When silicon-doped Hf0.75Zr0.25O2 in the polar Pca2_1 phase, Si on 3.12% of cation sites (stress-free, one quasi-random Hf23Zr8SiO64 cell, uniform polarization reversal with oxygen crossing the cation planes, through Pbcm) is calculated with r²SCAN+rVV10, the average displacement of the anions with respect to the cations is 0.742 Å and the average dynamical charge per anion along the switching path is -2.04 e.
We ran r²SCAN+rVV10 on polar orthorhombic (Pca21) Hf0.5Zr0.5O2 with uncompensated vacancies on 3.12% of the O sites ((001) film at -2% biaxial strain, one quasi-random Hf16Zr16O62 cell, uniform polarization reversal with oxygen crossing the cation planes, through Pbcm) and found that its average displacement of the anions with respect to the cations is 0.689 Å and its average dynamical charge per anion along the switching path is -1.97 e.
When wurtzite AlN with Zn on 8.33% of the cation sites and Hf on 8.33% of the cation sites ((0001) film at -1% biaxial strain, one quasi-random Al40Zn4Hf4N48 cell, uniform polarization reversal through the layered hexagonal structure) is calculated with r²SCAN+rVV10, the average displacement of the anions with respect to the cations is 1.188 Å and the average dynamical charge per anion along the switching path is -2.95 e.
When the polar Pca2₁ phase of ZrO2 with 6.25 cat.% Sc and 3.12 cat.% W (stress-free, one quasi-random Zr29Sc2WO64 cell, uniform polarization reversal with oxygen crossing the cation planes, through Pbcm) is calculated with r²SCAN+rVV10, the average displacement of the anions with respect to the cations is 0.702 Å and the average dynamical charge per anion along the switching path is -2.02 e.
When Sr-doped polar orthorhombic Hf0.5Zr0.5O2 (Pca2₁) with Sr on 3.12% of cation sites and charge-compensating vacancies on 1.56% of O sites ((001) film at +2% biaxial strain, one quasi-random Zr16Hf15SrO63 cell, uniform polarization reversal through the tetragonal structure) is calculated with r²SCAN+rVV10 (remark: the tetragonal structure is no minimum here, so the path may pass by others), the average displacement of the anions with respect to the cations is 0.485 Å and the average dynamical charge per anion along the switching path is -1.88 e.
When wurtzite-type Al0.75Sc0.25N with zinc substituted on 2.08% and zirconium on 2.08% of the cation sites (stress-free, one quasi-random Al34Sc12ZrZnN48 cell, uniform polarization reversal through the layered hexagonal structure) is calculated with r²SCAN+rVV10, the average displacement of the anions with respect to the cations is 1.091 Å and the average dynamical charge per anion along the switching path is -3.00 e.
When wurtzite AlN with Mg on 8.33% of the cation sites and Hf on 8.33% of the cation sites ((0001) film at 0% biaxial strain, one quasi-random Al40Mg4Hf4N48 cell, uniform polarization reversal through the layered hexagonal structure) is calculated with r²SCAN+rVV10, the average displacement of the anions with respect to the cations is 1.132 Å and the average dynamical charge per anion along the switching path is -2.98 e.
When Ca-doped wurtzite ZnS with Ca on 4.17% of cation sites (stress-free, one quasi-random Zn46Ca2S48 cell, uniform polarization reversal through the layered hexagonal structure) is calculated with r²SCAN+rVV10, the average displacement of the anions with respect to the cations is 1.565 Å and the average dynamical charge per anion along the switching path is -1.98 e.
When polar orthorhombic (Pca21) ZrO2 with La on 6.25% of the cation sites and Ta on 6.25% of the cation sites ((001) film at -2% biaxial strain, one quasi-random Zr28La2Ta2O64 cell, uniform polarization reversal with the polar and spacer layers swapping roles) is calculated with r²SCAN+rVV10, the average displacement of the anions with respect to the cations is 0.593 Å and the average dynamical charge per anion along the switching path is -2.05 e.
When cation–anion codoped Pca2₁ HfO2 (Sc on 3.12% of cation sites, H on 1.56% of anion sites) (stress-free, one quasi-random Hf31ScO63H cell, uniform polarization reversal through the tetragonal structure) is calculated with r²SCAN+rVV10, the average displacement of the anions with respect to the cations is 0.568 Å and the average dynamical charge per anion along the switching path is -1.91 e.
We ran r²SCAN+rVV10 on wurtzite-type AlN with calcium substituted on 4.17% and germanium on 4.17% of the cation sites (stress-free, one quasi-random Al44Ca2Ge2N48 cell, uniform polarization reversal through the layered hexagonal structure) and found that its average displacement of the anions with respect to the cations is 1.185 Å and its average dynamical charge per anion along the switching path is -2.98 e.
When wurtzite AlN with Mg on 16.7% of the cation sites and Zr on 16.7% of the cation sites ((0001) film at -1% biaxial strain, one quasi-random Al32Mg8Zr8N48 cell, uniform polarization reversal through the layered hexagonal structure) is calculated with r²SCAN+rVV10, the average displacement of the anions with respect to the cations is 1.158 Å and the average dynamical charge per anion along the switching path is -2.96 e.
When ferroelectric orthorhombic ZrO2 (space group Pca21) with 3.12% of the anion sites occupied by N and 3.12% by H (stress-free, Zr32O60N2H2 cell, uniform polarization reversal with oxygen crossing the cation planes, through Pbcm) is calculated with r²SCAN+rVV10, the average displacement of the anions with respect to the cations is 0.714 Å and the average dynamical charge per anion along the switching path is -1.95 e.
When polar orthorhombic (Pca21) ZrO2 ((011) film at +1% biaxial strain, uniform polarization reversal with the polar and spacer layers swapping roles) is calculated with r²SCAN+rVV10, the average displacement of the anions with respect to the cations is 0.558 Å and the average dynamical charge per anion along the switching path is -1.96 e.
When wurtzite-type AlN with lithium substituted on 12.5% and silicon on 25% of the cation sites (stress-free, one quasi-random Al30Si12Li6N48 cell, uniform polarization reversal through the layered hexagonal structure) is calculated with r²SCAN+rVV10, the average displacement of the anions with respect to the cations is 1.176 Å and the average dynamical charge per anion along the switching path is -2.99 e.
When polar orthorhombic (Pca21) ZrO2 with V on 3.12% of the cation sites and N on 1.56% of the anion sites (stress-free, one quasi-random Zr31VO63N cell, uniform polarization reversal through the tetragonal structure) is calculated with r²SCAN+rVV10, the average displacement of the anions with respect to the cations is 0.548 Å and the average dynamical charge per anion along the switching path is -1.96 e.
When wurtzite AlN with Zn on 8.33% of the cation sites and Ti on 8.33% of the cation sites ((0001) film at -3% biaxial strain, one quasi-random Al40Zn4Ti4N48 cell, uniform polarization reversal through the layered hexagonal structure) is calculated with r²SCAN+rVV10, the average displacement of the anions with respect to the cations is 1.281 Å and the average dynamical charge per anion along the switching path is -2.90 e.
When polar orthorhombic (Pca21) HfO2 with Y on 6.25% of the cation sites and compensating vacancies on 1.56% of the O sites, with the dopants filling adjacent cation planes in turn, normal to the polar phase's c axis (stress-free, Hf30Y2O63 cell, uniform polarization reversal with the polar and spacer layers swapping roles) is calculated with r²SCAN+rVV10, the average displacement of the anions with respect to the cations is 0.538 Å and the average dynamical charge per anion along the switching path is -1.95 e.
When wurtzite ZnO with Na on 25% of the cation sites and In on 25% of the cation sites (stress-free, one quasi-random Zn24Na12In12O48 cell, uniform polarization reversal through the layered hexagonal structure) is calculated with r²SCAN+rVV10, the average displacement of the anions with respect to the cations is 0.877 Å and the average dynamical charge per anion along the switching path is -2.05 e.
We ran r²SCAN+rVV10 on Sc-doped polar orthorhombic Hf0.75Zr0.25O2 (Pca2₁) with Sc on 6.25% of cation sites and charge-compensating vacancies on 1.56% of O sites (stress-free, one quasi-random Hf23Zr7Sc2O63 cell, uniform polarization reversal with oxygen crossing the cation planes, through Pbcm) and found that its average displacement of the anions with respect to the cations is 0.702 Å and its average dynamical charge per anion along the switching path is -2.03 e.
We ran r²SCAN+rVV10 on In-doped polar orthorhombic HfO2 (Pca2₁) with In on 6.25% of cation sites and charge-compensating vacancies on 1.56% of O sites ((001) film at +2% biaxial strain, one quasi-random Hf30In2O63 cell, uniform polarization reversal with the polar and spacer layers swapping roles) and found that its average displacement of the anions with respect to the cations is 0.512 Å and its average dynamical charge per anion along the switching path is -1.86 e.
We ran r²SCAN+rVV10 on cation-deficient wurtzite Zn0.67Mg0.33O with 4.17% of cation sites vacant to compensate Sn on 4.17% of cation sites (stress-free, one quasi-random Zn28Mg16Sn2O48 cell, uniform polarization reversal through the layered hexagonal structure) and found that its average displacement of the anions with respect to the cations is 0.989 Å and its average dynamical charge per anion along the switching path is -1.99 e.